Crystal; Symmetry; Functional; Re(ε) at 633 nm; Im(ε) at 633 nm
Sn2Ag9Ca; R-3m; r2SCAN; -19; 13
ScPd2Sb; I4/mmm; r2SCAN; 0.95; 25
PtRhAc4Br2; P2/m; r²SCAN+rVV10; 1.6; 9.1
InTaHf2; P4/mmm; r2SCAN; 6.4; 17
Nb4SbS8; P63/mmc; r2SCAN; 13; 7.7
LaIrZn3; Cmcm; r2SCAN; -8.2; 18
Mn4VTa; F-43m; r2SCAN; 2.7; 30
Pd12Sn3Bi; P4/mmm; r2SCAN; -9.5; 34
FeNi3Al4; P4/mmm; r2SCAN; -3.1; 12
In4PtPdY2; Amm2; r2SCAN; -2.4; 21
PtRh3La2Si4; P-4m2; r2SCAN; -1.9; 13
Fe3VSc2; P6_3/mmc; r2SCAN; -0.08; 21
Y2Sc3Si4; P21/c; r2SCAN; 3.8; 18
Y3Pd2Ga4; C2/m; r2SCAN; -6.7; 18
Pd3IrB2; Pm; r2SCAN; 1.4; 18
Sn3PSe2; I4/mmm; r²SCAN+rVV10; 11; 44
Sn2Ni9Sb; P4/mmm; r2SCAN; -13; 20
MgPd2Zn3; C2/c; r2SCAN; -11; 12
AgPd2Ca2; Immm; r2SCAN; -1.5; 11
IrRuMg4La2; Amm2; r2SCAN; -0.22; 17
Ge5SbTe4; I4/mmm; r²SCAN+rVV10; -37; 33
GaLa2Si2; Immm; r2SCAN; 0.51; 26
Sn12YLa3; P4/mmm; r2SCAN; -16; 24
Mg4CuIn3; P4/mmm; r2SCAN; -33; 18
Pt4MgSr2Ge3; P-4m2; r2SCAN; -7.0; 11
Zn3Ba3Si2; Cmcm; r2SCAN; 1.2; 14
InMg; R-3m; r2SCAN; -9.2; 19
AgPdO5As; C2/c; r2SCAN; 0.89; 6.7
Mg6AuGa5; Cmmm; r2SCAN; -26; 4.9
Ta4GaC2; Cmcm; r2SCAN; 3.4; 25
TaHfCa2N4; P2/m; r2SCAN; 2.9; 0.84
Y2Cu3; Cmcm; r2SCAN; -12; 9.1